DFT results

Within vdW-DF3-opt1, Al6CaCu4Sr (No. 191) (remark: doubtful: it includes the strain energy of another functional's geometry) is found to have an enthalpy of mixing ΔH_mix from the P6/mmm end members SrCu2Al3 and CaCu2Al3 of 2.372 meV per atom.